DFT results

Task: estimate the r2SCAN meta-GGA result for the 119Sn Mössbauer spectrum of Zr4ZnSn (space group P4/mcc).
Answer: Sn isomer shift relative to CaSnO3 or SnO2 1.74 mm/s, ΔEQ(Sn) -1.56 mm/s, electric field gradient (EFG) Vzz at tin nuclei 18.8 ×10²¹ V/m² and Sn-site field-gradient asymmetry parameter 0.00

Q: What does r2SCAN+rVV10 give for the Mössbauer signal from 119Sn nuclei in monoclinic Br8Fe2Sn (space group C2/m)?
A: The Sn isomer shift relative to CaSnO3 or SnO2 is 3.98 mm/s, the ΔEQ(Sn) is 0.20 mm/s, the electric field gradient (EFG) Vzz at tin nuclei is -2.24 ×10²¹ V/m² and the Sn-site field-gradient asymmetry parameter is 0.77.

Q: What does r2SCAN+rVV10 give for the Mössbauer signal from 119Sn nuclei in tetragonal Mg3SnTe4 (space group I-42m)?
A: The Sn isomer shift relative to CaSnO3 or SnO2 is 3.88 mm/s, the ΔEQ(Sn) is 0.01 mm/s, the electric field gradient (EFG) Vzz at tin nuclei is -0.179 ×10²¹ V/m² and the Sn-site field-gradient asymmetry parameter is 0.00.

Q: What does r2SCAN+rVV10 give for the 119Sn Mössbauer spectrum of Ca8SnBi5 (space group I-4)?
A: The Sn isomer shift relative to CaSnO3 or SnO2 is 2.32 mm/s, the ΔEQ(Sn) is -0.29 mm/s, the electric field gradient (EFG) Vzz at tin nuclei is 3.51 ×10²¹ V/m² and the Sn-site field-gradient asymmetry parameter is 0.00.

Task: estimate the r2SCAN meta-GGA result for the Mössbauer signal from 119Sn nuclei in orthorhombic AgS2ScSeSn (space group Cmcm).
Answer: Sn isomer shift relative to CaSnO3 or SnO2 3.13 mm/s, ΔEQ(Sn) -1.40 mm/s, electric field gradient (EFG) Vzz at tin nuclei 14.9 ×10²¹ V/m² and Sn-site field-gradient asymmetry parameter 0.93

Q: What does r2SCAN meta-GGA give for the Mössbauer signal from 119Sn nuclei in monoclinic Mg8SiSn2 (space group C2/m)?
A: The Sn isomer shift relative to CaSnO3 or SnO2 is 1.99 mm/s, the ΔEQ(Sn) is -1.14 mm/s, the electric field gradient (EFG) Vzz at tin nuclei is 13.4 ×10²¹ V/m² and the Sn-site field-gradient asymmetry parameter is 0.40.

Task: estimate the r2SCAN+rVV10 result for the Mössbauer signal from 119Sn nuclei in monoclinic Sn2Te5 (space group C2/m).
Answer: Sn isomer shift relative to CaSnO3 or SnO2 3.03 mm/s, ΔEQ(Sn) 1.18 mm/s, electric field gradient (EFG) Vzz at tin nuclei -14.3 ×10²¹ V/m² and Sn-site field-gradient asymmetry parameter 0.11

Q: What does r2SCAN+rVV10 give for the 119Sn Mössbauer spectrum of MgSnAsP (space group I212121)?
A: The Sn isomer shift relative to CaSnO3 or SnO2 is 1.65 mm/s, the ΔEQ(Sn) is 0.07 mm/s, the electric field gradient (EFG) Vzz at tin nuclei is -0.82 ×10²¹ V/m² and the Sn-site field-gradient asymmetry parameter is 0.42.

Q: What does r2SCAN meta-GGA give for the Mössbauer signal from 119Sn nuclei in tetragonal GaMg2Rh4Sn (space group P4/mmm)?
A: The Sn isomer shift relative to CaSnO3 or SnO2 is 1.24 mm/s, the ΔEQ(Sn) is -0.06 mm/s, the electric field gradient (EFG) Vzz at tin nuclei is 0.75 ×10²¹ V/m² and the Sn-site field-gradient asymmetry parameter is 0.00.

Task: estimate the r2SCAN meta-GGA result for the Mössbauer signal from 119Sn nuclei in tetragonal Ga5SnZn (space group P4/mmm).
Answer: Sn isomer shift relative to CaSnO3 or SnO2 2.58 mm/s, ΔEQ(Sn) 0.18 mm/s, electric field gradient (EFG) Vzz at tin nuclei -2.23 ×10²¹ V/m² and Sn-site field-gradient asymmetry parameter 0.00

Q: What does r2SCAN meta-GGA give for the Mössbauer signal from 119Sn nuclei in orthorhombic F4MgSn (space group Cmc21)?
A: The Sn isomer shift relative to CaSnO3 or SnO2 is 3.80 mm/s, the ΔEQ(Sn) is 1.59 mm/s, the electric field gradient (EFG) Vzz at tin nuclei is -19.2 ×10²¹ V/m² and the Sn-site field-gradient asymmetry parameter is 0.12.

Q: What does r2SCAN meta-GGA give for the Mössbauer signal from 119Sn nuclei in cubic PdRhSnY (space group F-43m)?
A: The Sn isomer shift relative to CaSnO3 or SnO2 is 1.51 mm/s and the ΔEQ(Sn) is 0.00 mm/s.

Q: What does r2SCAN+rVV10 give for the 119Sn Mössbauer spectrum of SnAtBr (space group Pnma)?
A: The Sn isomer shift relative to CaSnO3 or SnO2 is 3.80 mm/s, the ΔEQ(Sn) is 0.56 mm/s, the electric field gradient (EFG) Vzz at tin nuclei is -6.29 ×10²¹ V/m² and the Sn-site field-gradient asymmetry parameter is 0.71.

Q: What does r2SCAN meta-GGA give for the Mössbauer signal from 119Sn nuclei in hexagonal Mg14NiSn (space group P-6m2)?
A: The Sn isomer shift relative to CaSnO3 or SnO2 is 2.21 mm/s and the ΔEQ(Sn) is -0.12 mm/s.

Task: estimate the r2SCAN meta-GGA result for the 119Sn Mössbauer spectrum of Ca2LaAg2Sn2 (space group R-3m).
Answer: Sn isomer shift relative to CaSnO3 or SnO2 1.70 mm/s, ΔEQ(Sn) 0.11 mm/s, electric field gradient (EFG) Vzz at tin nuclei -1.31 ×10²¹ V/m² and Sn-site field-gradient asymmetry parameter 0.00

Task: estimate the r2SCAN+rVV10 result for the 119Sn Mössbauer spectrum of RbSnPSe4 (space group P21/m).
Answer: Sn isomer shift relative to CaSnO3 or SnO2 3.90 mm/s, ΔEQ(Sn) -0.70 mm/s, electric field gradient (EFG) Vzz at tin nuclei 8.41 ×10²¹ V/m² and Sn-site field-gradient asymmetry parameter 0.17